Q: What does r2SCAN, without spin-orbit coupling, over all directions give for orthorhombic BaAu2GeS4 (I222)?
A: The average electron effective mass is 0.35 m_e.

Q: What does HSE06 give for tetragonal KIn4(PF6)4I (I4)?
A: The calculated energy gap is 4.7 eV.

Task: estimate the HSE06 result for tetragonal MgGeN2 (I-42d).
Answer: net magnetization 0.0 μB per atom

Task: estimate the r2SCAN+U+rVV10 result for α-VO(SO4).
Answer: bulk elastic modulus 62 GPa

Task: estimate the r2SCAN result for Hf2ON2 (P1).
Answer: bulk elastic modulus 226 GPa

Q: What does HSE06 give for monoclinic Ba2GeO4 (P2_1/c) (temperature: 300)?
A: The HSE06 lattice thermal conductivity κ_lat in the c direction at 300 K from the phonon Boltzmann equation is 0.85 W m-1 K-1.

Task: estimate the r2SCAN result for hexagonal Be9O6N2 (P6_3/mmc).
Answer: calculated density 2.91 g/cm3, E_compound − E_competing phases 35 meV atom⁻¹ and cohesive energy of the solid 6.00 eV atom⁻¹

Q: What does r2SCAN give for orthorhombic La2SiP2S2 (Imma)?
A: The formation energy is -1.2 eV atom⁻¹.

Task: estimate the r2SCAN+rVV10 result for tetragonal In2Al2SnTe4 (indium aluminum tin telluride) (P-4).
Answer: net magnetization 0.0 μB per atom

Q: What does r2SCAN give for the (101) surface plane of orthorhombic BaIr2Be2 intermetallic (Fddd)?
A: The work function is 3.1 eV.

Q: What does Boltzmann equation in r2SCAN, with Si's mass set to 72.6 give for tetragonal AgGaSi2P4 (I-4) (temperature: 300, grain: 50, mass of: Si, mass: 72.6)?
A: The average lattice thermal conductivity at 300 K (BTE, r2SCAN) with the atomic mass of one element changed is 20.29 W m-1 K-1, the phonon thermal conductivity κph in the highest-κ direction at 300 K, from the Boltzmann equation with r2SCAN and a modified mass for one element is 20.79 W m-1 K-1, the smallest principal component of the lattice thermal conductivity tensor at 300 K from the Boltzmann transport equation with r²SCAN and a modified mass for one element is 19.29 W m-1 K-1, the κ_lat anisotropy ratio (max/min) at 300 K from the r2SCAN phonon BTE with mass substitution on a single element is 1.08, the orientationally averaged lattice thermal conductivity κl at 300 K with monoisotopic elements and mass substitution on one species (Peierls–Boltzmann equation, r2SCAN) is 20.70 W m-1 K-1 and the r²SCAN BTE mode-averaged phonon linewidth normalized by frequency at 300 K with mass substitution on one element is 0.63 %.

Task: estimate the r2SCAN result for Sc5Si6 (Cmmm).
Answer: calculated density 3.34 g/cm3, E_compound − E_competing phases 29 meV atom⁻¹, cohesive energy of the solid 5.13 eV atom⁻¹ and total density of states (TDOS) at EF 0.37 per eV per atom